DFT results

We ran PBEsol on polar orthorhombic ZrO2 (space group 29) with cation-site Sr at 3.12% and compensating O vacancies on 1.56% of the O sublattice (σ = 0, Zr31SrO63 SQS (one configuration), monodomain, direction 1 = longest axis, direction 3 = +P defined from the fluorite structure) (remark: not checked against measurements) and found that its elastic constant C44 is 78 GPa, its elastic constant C55 is 76 GPa and its elastic constant C66 is 108 GPa. We ran r²SCAN on polar orthorhombic HfO2 (space group 29) with cation-site Yb at 12.5% and compensating O vacancies on 3.12% of the O sublattice (σ = 0, Hf28Yb4O62 SQS (one configuration), monodomain, direction 1 = longest axis, direction 3 = +P defined from the fluorite structure) (remark: not checked against measurements) and found that its elastic constant C44 is 79 GPa, its elastic constant C55 is 63 GPa and its elastic constant C66 is 105 GPa. We ran PBEsol on polar orthorhombic (Pca21) HfO2 with Al on 6.25% of the cation sites, Y on 6.25% of the cation sites and compensating vacancies on 3.12% of the O sites (stress-free, one quasi-random Hf28Al2Y2O62 cell, single domain, axis 1 the long one and 3 along the polarization as counted from fluorite) (remark: not checked against measurements; the polar phase is strongly distorted) and found that its elastic constant C44 is 61 GPa, its elastic constant C55 is 3 GPa and its elastic constant C66 is 71 GPa. When polar orthorhombic ZrO2 (space group 29) with cation-site Ga at 6.25% and compensating O vacancies on 1.56% of the O sublattice (biaxially strained (-1%) (111) film, one Zr30Ga2O63 special quasi-random supercell, monodomain state, direction 1 the long axis and direction 3 the polar axis, with P measured from fluorite) is calculated with LDA (remark: not checked against measurements; the polar phase is strongly distorted), the elastic constant C44 is 38 GPa, the elastic constant C55 is 55 GPa and the elastic constant C66 is 57 GPa. When polar o-ZrO2 co-doped on the cation sublattice with Y (12.5%) and Mo (6.25%) (σ = 0, Zr26Y4Mo2O64 SQS (one configuration), monodomain, direction 1 = longest axis, direction 3 = +P defined from the fluorite structure) is calculated with r2SCAN+rVV10 (remark: not checked against measurements), the elastic constant C44 is 78 GPa, the elastic constant C55 is 69 GPa and the elastic constant C66 is 104 GPa. We ran PBEsol on polar orthorhombic (Pca21) ZrO2 with La on 6.25% of the cation sites and compensating vacancies on 1.56% of the O sites ((111) film at -1% biaxial strain, one quasi-random Zr30La2O63 cell, single domain, axis 1 the long one and 3 along the polarization as counted from fluorite) (remark: not checked against measurements) and found that its elastic constant C44 is 78 GPa, its elastic constant C55 is 75 GPa and its elastic constant C66 is 105 GPa. We ran PBEsol on the noncentrosymmetric orthorhombic Pca2₁ polymorph of HfO2 ((001) film, -1% biaxial strain, single domain, axis 1 = long axis, axis 3 ∥ P (fluorite reference)) (remark: not checked against measurements) and found that its elastic constant C44 is 93 GPa, its elastic constant C55 is 99 GPa and its elastic constant C66 is 144 GPa. We ran LDA on polar orthorhombic (Pca21) HfO2 with Si on 12.5% of the cation sites, with the dopants filling adjacent cation planes in turn, normal to the polar phase's a axis (stress-free, Hf28Si4O64 cell, single domain, axis 1 the long one and 3 along the polarization as counted from fluorite) (remark: not checked against measurements) and found that its elastic constant C44 is 93 GPa, its elastic constant C55 is 82 GPa and its elastic constant C66 is 126 GPa. When polar orthorhombic ZrO2 (space group 29) with cation-site Al at 6.25% and compensating O vacancies on 1.56% of the O sublattice (biaxially strained (+2%) (001) film, one Zr30Al2O63 special quasi-random supercell, monodomain state, direction 1 the long axis and direction 3 the polar axis, with P measured from fluorite) is calculated with PBEsol (remark: not checked against measurements), the elastic constant C44 is 63 GPa, the elastic constant C55 is 31 GPa and the elastic constant C66 is 68 GPa. We ran PBEsol on polar orthorhombic (Pca21) Hf0.5Zr0.5O2 with Sn on 6.25% of the cation sites (biaxially strained (0%) (111) film, one Hf15Zr15Sn2O64 special quasi-random supercell, monodomain state, direction 1 the long axis and direction 3 the polar axis, with P measured from fluorite) (remark: not checked against measurements) and found that its elastic constant C44 is 86 GPa, its elastic constant C55 is 82 GPa and its elastic constant C66 is 124 GPa. We ran PBEsol on polar orthorhombic HfO2 (space group 29) with cation-site Er at 6.25% and compensating O vacancies on 1.56% of the O sublattice (biaxially strained (-2%) (001) film, one Hf30Er2O63 special quasi-random supercell, monodomain state, direction 1 the long axis and direction 3 the polar axis, with P measured from fluorite) (remark: not checked against measurements) and found that its elastic constant C44 is 88 GPa, its elastic constant C55 is 91 GPa and its elastic constant C66 is 134 GPa. We ran LDA on the noncentrosymmetric orthorhombic Pca2₁ polymorph of Hf0.5Zr0.5O2 (biaxially strained (0%) (101) film, one Hf16Zr16O64 special quasi-random supercell, monodomain state, direction 1 the long axis and direction 3 the polar axis, with P measured from fluorite) (remark: not checked against measurements) and found that its elastic constant C44 is 92 GPa, its elastic constant C55 is 98 GPa and its elastic constant C66 is 138 GPa. When polar orthorhombic (Pca21) ZrO2 with Sn on 3.12% of the cation sites and uncompensated vacancies on 3.12% of the O sites (stress-free, one quasi-random Zr31SnO62 cell, single domain, axis 1 the long one and 3 along the polarization as counted from fluorite) is calculated with HSE06 (remark: not checked against measurements), the elastic constant C44 is 84 GPa, the elastic constant C55 is 74 GPa and the elastic constant C66 is 107 GPa. When polar orthorhombic (Pca21) HfO2 with N on 9.38% of the anion sites and compensating vacancies on 4.69% of the O sites (stress-free, Hf32O55N6 cell, single domain, axis 1 the long one and 3 along the polarization as counted from fluorite) is calculated with r2SCAN+rVV10 (remark: not checked against measurements), the elastic constant C44 is 79 GPa, the elastic constant C55 is 75 GPa and the elastic constant C66 is 105 GPa. We ran r2SCAN+rVV10 on polar orthorhombic (Pca21) HfO2 with Ce on 6.25% of the cation sites (biaxially strained (+3%) (111) film, one Hf30Ce2O64 special quasi-random supercell, monodomain state, direction 1 the long axis and direction 3 the polar axis, with P measured from fluorite) (remark: not checked against measurements) and found that its elastic constant C44 is 81 GPa, its elastic constant C55 is 47 GPa and its elastic constant C66 is 98 GPa. We ran r2SCAN+rVV10 on polar o-ZrO2 co-doped on the cation sublattice with Sc (6.25%) and Mo (3.12%) (σ = 0, Zr29Sc2MoO64 SQS (one configuration), monodomain, direction 1 = longest axis, direction 3 = +P defined from the fluorite structure) (remark: not checked against measurements) and found that its elastic constant C44 is 85 GPa, its elastic constant C55 is 83 GPa and its elastic constant C66 is 120 GPa.